SevenNet-l3i5 (machine-learned potential) gives ordered Ta0.25Nb0.75P (No. 8) an E_form of -0.99 eV/atom.

SCAN predicts that TiCa2GeO6 (No. 87) (remark: doubtful: it includes the strain energy of another functional's geometry) has an E_form of -3.04 eV/atom.

HSE gives InPdPt (No. 12) (remark: doubtful: it includes the strain energy of another functional's geometry) an E_form of -0.65 eV/atom.

r²SCAN predicts that Ba2NF (R-3m) has an E_form of -1.97 eV/atom.